DFT results

[the study of a defect (r²SCAN+rVV10, against HSE06's band edges)] Bi3SbTe6 (R-3m, No. 166), Se_i center: mid-gap defect formation energy in the most favourable chemical-potential limit = 1.71 eV, midgap interstitial formation energy E_form relative to the elemental phase = 1.34 eV
[the study of a defect (r²SCAN+rVV10, against HSE06's band edges)] zinc-blende magnesium selenide (F-43m, No. 216), Br_Se center: mid-gap defect formation energy in the most favourable chemical-potential limit = -0.28 eV
[the study of a defect (r²SCAN, against HSE06's band edges)] Mg2GeSiN4 (Pmn21), interstitial S: mid-gap defect formation energy in the most favourable chemical-potential limit = 5.77 eV, midgap interstitial formation energy E_form relative to the elemental phase = 3.29 eV
[the study of a defect (r²SCAN, against HSE06's band edges)] sillenite bismuth silicon oxide, Cu_Bi center: mid-gap defect formation energy in the most favourable chemical-potential limit = 1.41 eV
[the study of a defect (r²SCAN, against HSE06's band edges, with one trapped carrier's self-interaction removed)] ordered Ba0.875Sr0.125TiO3 (I4mm, No. 107), Y_Ti center: mid-gap defect formation energy in the most favourable chemical-potential limit = 0.23 eV
[the study of a defect (r²SCAN+rVV10, against HSE06's band edges)] anti-Ruddlesden–Popper Bi2Ca4O, Si_Bi center: mid-gap defect formation energy in the most favourable chemical-potential limit = 0.26 eV, E_form (lowest-energy defect site, midgap EF, growth conditions favouring the defect) = 0.26 eV
[the study of a defect (r²SCAN, against HSE06's band edges)] scandium titanium oxide Sc2Ti2O7 (C2/m, No. 12), Cu_Sc center: mid-gap defect formation energy in the most favourable chemical-potential limit = 1.16 eV
[the study of a defect (r²SCAN, against HSE06's band edges)] cubic cadmium sulfide (F-43m, No. 216), Cu_i center: mid-gap defect formation energy in the most favourable chemical-potential limit = 0.56 eV, midgap interstitial formation energy E_form relative to the elemental phase = 0.56 eV
[the study of a defect (r²SCAN, against HSE06's band edges)] BaMo3O10 (P21/c), K on Ba's site: mid-gap defect formation energy in the most favourable chemical-potential limit = 0.91 eV
[the study of a defect (r²SCAN+rVV10, against HSE06's band edges)] CuAu-ordered In0.5Ga0.5Sb (P-4m2, No. 115), Mn_i center: mid-gap defect formation energy in the most favourable chemical-potential limit = 1.59 eV, midgap interstitial formation energy E_form relative to the elemental phase = 1.30 eV
[the study of a defect (r²SCAN, against HSE06's band edges)] wurtzite cadmium telluride (P63mc, No. 186), Zn_i center: mid-gap defect formation energy in the most favourable chemical-potential limit = 1.19 eV, midgap interstitial formation energy E_form relative to the elemental phase = 1.19 eV
[the study of a defect (r²SCAN, against HSE06's band edges)] calcium zirconium oxide Ca2ZrO4 (Pbam, No. 55), Cl_i center: mid-gap defect formation energy in the most favourable chemical-potential limit = 2.87 eV, midgap interstitial formation energy E_form relative to the elemental phase = 1.42 eV
[the study of a defect (r²SCAN, against HSE06's band edges)] Zn3Mo2O9 (P21/m), interstitial S: mid-gap defect formation energy in the most favourable chemical-potential limit = 2.67 eV, midgap interstitial formation energy E_form relative to the elemental phase = 2.12 eV
[the study of a defect (r²SCAN, against HSE06's band edges)] ordered Ga1.75Al0.25O3 (P-1, No. 2), Ar_i center: mid-gap defect formation energy in the most favourable chemical-potential limit = 6.86 eV, midgap interstitial formation energy E_form relative to the elemental phase = 6.86 eV
[the study of a defect (r²SCAN, against HSE06's band edges)] BaTm2O4 (Cmcm), Mg on Tm's site: mid-gap defect formation energy in the most favourable chemical-potential limit = 0.40 eV, E_form (lowest-energy defect site, midgap EF, growth conditions favouring the defect) = 0.40 eV
[the study of a defect (r²SCAN, against HSE06's band edges)] aluminum tantalate (C2/m, No. 12), Mn_Al center: mid-gap defect formation energy in the most favourable chemical-potential limit = 0.29 eV
[the study of a defect (r²SCAN, against HSE06's band edges)] Mg2SnGeP4 (I-4), Co on Sn's site: mid-gap defect formation energy in the most favourable chemical-potential limit = 2.93 eV, E_form (lowest-energy defect site, midgap EF, growth conditions favouring the defect) = 2.93 eV
[the study of a defect (r²SCAN, against HSE06's band edges)] bismuth zirconium oxide Bi2ZrO5 (Pnma, No. 62), Sn_Bi center: mid-gap defect formation energy in the most favourable chemical-potential limit = 1.24 eV
[the study of a defect (r²SCAN+rVV10, against HSE06's band edges)] cadmium beryllium telluride CdBe4Te5 (I-4m2, No. 119), As_Te center: mid-gap defect formation energy in the most favourable chemical-potential limit = -0.24 eV
[the study of a defect (r²SCAN+rVV10, against HSE06's band edges)] ordered Mg0.5Hg0.5Se0.5S0.5 (R3m, No. 160), P_S center: mid-gap defect formation energy in the most favourable chemical-potential limit = 1.29 eV
[the study of a defect (r²SCAN, against HSE06's band edges)] Bi14O24S (Cm, No. 8), Be_Bi center: mid-gap defect formation energy in the most favourable chemical-potential limit = 1.43 eV
[the study of a defect (r²SCAN+rVV10, against HSE06's band edges, with one trapped carrier's self-interaction removed)] ordered CdSe0.25S0.75 (Pmn21, No. 31), Na_Cd center: mid-gap defect formation energy in the most favourable chemical-potential limit = 0.67 eV
[the study of a defect (r²SCAN+rVV10, against HSE06's band edges, with one trapped carrier's self-interaction removed)] Cd4Te3Se (P-43m), Sb on Se's site: mid-gap defect formation energy in the most favourable chemical-potential limit = 0.71 eV
[the study of a defect (r²SCAN, against HSE06's band edges, with one trapped carrier's self-interaction removed)] corundum-type Nb2Mg4O9, V_Mg center: mid-gap defect formation energy in the most favourable chemical-potential limit = 1.70 eV